Calculations on the reaction Zr(NEtMe)4 → Zr(NEtMe)3* + NEtMe* (dissociative adsorption) on TiN(100) clean surface (1.16 nm² supercell) with r2SCAN+rVV10 (remark: crowded by its periodic images; the saddle covers only a later part of the step) yield a Zr-N distance at the transition state (a bond that the reaction breaks) of 3.56 Å and a lower bound on the transition state's imaginary frequency of 113 cm-1.